Calculated properties

* Ga$_{7}$N$_{2}$P$_{2}$Sb$_{3}$ (No. 160): DFT-PBEsol density of electronic states g(E) within roughly 0.4 eV on either side of the Fermi level 0.139 states/eV per atom